Q: What does HSE06 hybrid DFT give for CdZn4Se4Te (Imm2, orthorhombic)?
A: The mean atomic volume is 25.4 Å³/atom.

Task: estimate the MS2 result for W2B3 (Imm2).
Answer: mean atomic volume 9.6 Å³/atom

Task: estimate the DFT (PBEsol) result for CuAl3 (Pm-3n, cubic).
Answer: mean atomic volume 15.0 Å³/atom

Task: estimate the rVV10 result for NSe2 (Im-3).
Answer: mean atomic volume 23.6 Å³/atom